Simulation summary

Calculations on a Ga atom (with a share of the trapped electrons; neighbours O at 1.85, 1.87 and 1.92 Å; nearest metal In at 2.78 Å; 1.47 Å from the defect) at an O vacancy (charge 0; the missing O was bonded to 1 In, 1 Ga and 1 Zn; nearest metals Ga at 1.5 Å, In at 1.9 Å, Zn at 2.2 Å, Ga at 3.3 Å and Ga at 3.4 Å) in underdense amorphous InGaZnO4 of density 4.75 g/cm³ with r²SCAN ΔSCF (remark: not checked against measurements; a learned potential made the glass) yield a ΔBE(Ga 2p) relative to the Ga mean in the defect-free film of -0.81 eV.
With HSE06 ΔSCF on r²SCAN geometries, we obtain for a Ga atom (with a share of the trapped electrons; neighbours O at 1.87, 1.87 and 1.97 Å; nearest metal Zn at 2.55 Å; 1.53 Å from the defect) at an O vacancy (charge 0; the missing O was bonded to 1 In, 1 Ga and 1 Zn; nearest metals Ga at 1.5 Å, Zn at 1.6 Å, In at 2.2 Å, Zn at 3.3 Å and Zn at 3.4 Å) in amorphous In-Ga-Zn oxide (In:Ga:Zn = 2:1:2) (remark: not checked against measurements; a learned potential made the glass) a ΔBE(Ga 2p) relative to the Ga mean in the defect-free film of -0.41 eV.
With LAK ΔSCF on r²SCAN geometries, we obtain for a Ga atom (neighbours O at 1.87, 1.88, 1.94, 1.96 and 2.09 Å; nearest metal Zn at 2.98 Å) in amorphous multicomponent oxide with In, Ga and Zn cations in a mole ratio of 1:1:4 (defect-free, melt-quenched sample 1) (remark: not checked against measurements; a learned potential made the glass) a ΔBE(Ga 2p) relative to the Ga mean in the defect-free film of -0.04 eV.
With LAK ΔSCF on r²SCAN geometries, we obtain for a Ga atom (neighbours O at 1.82, 1.83, 1.89 and 1.89 Å; nearest metal Zn at 2.89 Å) in amorphous multicomponent oxide with In, Ga and Zn cations in a mole ratio of 1:3:6 (defect-free, melt-quenched sample 1) (remark: not checked against measurements; a learned potential made the glass) a ΔBE(Ga 2p) relative to the Ga mean in the defect-free film of -0.01 eV.
Calculations on a Ga atom (bonded to 1 H at 1.54 Å and 3 N at 1.97 to 2.00 Å; 0.7 Å into the GaN from the interface) in a stack of Si3N4 on GaN(1-100) with HSE06 ΔSCF (remark: atoms' shifts narrowly missed their lab check; one small model of the interface) yield a Ga 2p BE shift (reference: mean peak position inside the GaN) of -0.24 eV.
With r²SCAN ΔSCF, we obtain for a Ga atom (neighbours O at 1.88, 1.90, 1.98 and 2.01 Å; H at 1.67 Å; nearest metal Ga at 2.95 Å; 1.67 Å from the defect) at an O vacancy holding one H (charge -1; as H on metal; the missing O was bonded to 1 In and 3 Ga; nearest metals Ga at 1.5 Å, Ga at 2.1 Å, Ga at 2.1 Å, In at 2.3 Å and In at 3.5 Å) in a-In-Ga-O (cation ratio In:Ga = 1:5) (remark: not checked against measurements; a learned potential made the glass; metals trap two of the electrons, and in HSE06 such forms are almost never as stable as charge +1; without the cell's charged background, about 0.2 eV higher per unit of positive charge) a ΔBE(Ga 2p) relative to the Ga mean in the defect-free film of -0.38 eV.
With r²SCAN ΔSCF on HSE06 geometries, we obtain for a Ga atom (bonded to 4 O at 1.80 to 1.92 Å; 1.0 Å into the β-Ga2O3 from the interface) in a stack of non-crystalline SiO2 on the (001) plane of beta-phase Ga2O3 (remark: atoms' shifts narrowly missed their lab check; one small model of the interface) a Ga 2p CLS vs. the average BE in the β-Ga2O3 interior of 0.30 eV.
With HSE06 ΔSCF on r²SCAN geometries, we obtain for a Ga atom (with a share of the trapped electrons; neighbours O at 1.90, 1.98, 2.01 and 2.11 Å; nearest metal Ga at 2.61 Å; 1.56 Å from the defect) at an O vacancy (charge 0; the missing O was bonded to 3 Ga; nearest metals Ga at 1.4 Å, Ga at 1.6 Å, Ga at 2.3 Å, Ga at 3.4 Å and Zn at 3.4 Å) in a-Ga-Zn-O (cation ratio Ga:Zn = 2:1) (remark: not checked against measurements; a learned potential made the glass) a ΔBE(Ga 2p) relative to the Ga mean in the defect-free film of -0.32 eV.